Calculated properties

At the DFT (r2SCAN) level, S substituting for Ni at the Σ7 (321)[-111] symmetric tilt grain boundary in CsCl-type NiAl (1.09 solute atoms per nm²) shows a shortest S-Ni distance of 2.30 Å, a shortest S-Al distance of 2.38 Å, a Bader charge of the S solute of -1.46 e and an expansion normal to the boundary, relative to the clean one of 0.13 Å. According to DFT (r2SCAN), substitutional S (Si site) at the (110) twin boundary of NiSi in the MnP structure (2.94 solute atoms/nm²) has a shortest S-Ni distance of 2.22 Å, a shortest S-Si distance of 2.62 Å, a Bader charge of the S solute of -0.70 e and an expansion normal to the boundary, relative to the clean one of 0.04 Å.